- MgMnO4Sc (Cm): r2SCAN+U (remark: the magnetic order is undecided) largest atomic moment 3.95 μB, magnetisation 0.59 T, lead of parallel spins over the best other order 0.0 meV per magnetic atom